First-principles data

ZrO2 in the tetragonal P42/nmc phase with 3.12% silicon and 3.12% cerium substitution on the cation sublattice, stress-free, one quasi-random Zr30SiCeO64 cell by r2SCAN+rVV10 => average Born effective charge of Si 3.79 e, average Born effective charge of Zr 5.45 e, average Born effective charge of Ce 5.37 e, average Born effective charge of O -2.70 e